DFT results

r2SCAN meta-GGA gives MnNiIr6 (P4/mmm) an ε_2 at 3 eV excluding the intraband (Drude) term of 19 and an ε_2 at 5 eV excluding the intraband (Drude) term of 7.4. r2SCAN meta-GGA predicts that Ba2Mg12Ga7 (P-3) has a barium electric field gradient (V_zz) of -4.10 ×10²¹ V/m², a η of the EFG at Ba of 0.00, an absolute value of eQV_zz/h at the barium nucleus of 23.4 MHz and a highest NQR transition frequency for Ba of 11.7 MHz. r²SCAN+rVV10 shifted to the HSE06 gap predicts that KSbOSe (Cc) has a calculated absorption onset relative to the band gap of 0.28 eV, a direct absorption edge (α = 10 μm⁻¹) of 3.12 eV, a direct absorption coefficient at 589 nm of 0.00 per μm and an ideal PCE at 0.5 μm absorber thickness (direct transitions only) of 7.7 %. r2SCAN meta-GGA predicts that Pd3Au2Bi2 (C2/m) has an unscreened Drude plasma frequency ħω_p of 5.15 eV, a lowest bare plasma energy over all polarisations of 4.00 eV, a Q_LSP (−ε′/ε″) at 633 nm of 0.20, a percentage of solar radiation absorbed by an opaque slab of 38 %, a T_vis of a 10 nm film of 21 % and an energy width ΔE of the hyperbolic window of 0.00 eV. r²SCAN+rVV10 gives NaAgPtBr6 (P-31c) an E_form of -0.67 eV/atom. r2SCAN meta-GGA gives La2NiCu3Sn4 (P-4m2) an orbital-resolved DOS at E_F for La 5d (eV⁻¹ per La atom) of 0.63, an orbital-resolved DOS at E_F for La 4f (eV⁻¹ per La atom) of 0.10, an orbital-resolved DOS at E_F for Ni 3d (eV⁻¹ per Ni atom) of 0.78, an orbital-resolved DOS at E_F for Cu 3d (eV⁻¹ per Cu atom) of 0.11, an orbital-resolved DOS at E_F for Sn 5s (eV⁻¹ per Sn atom) of 0.061 and an orbital-resolved DOS at E_F for Sn 5p (eV⁻¹ per Sn atom) of 0.37. r²SCAN+rVV10 shifted to the HSE06 gap predicts that Cs2SeBr4Cl2 (I4/mmm) has a refractive index at 589 nm (E ⊥ c) of 2.54 and a refractive index n_c at 589 nm of 2.21. r²SCAN+SOC predicts that Nb2Ni3Se8 (Pbam) has a hole-band spin splitting of 0.00 meV, a k-linear spin-splitting coefficient of the valence band of 0.00 eV Å, a SOC-induced conduction-band spin splitting of 0.00 meV and a conduction-band spin-splitting coefficient α of 0.00 eV Å.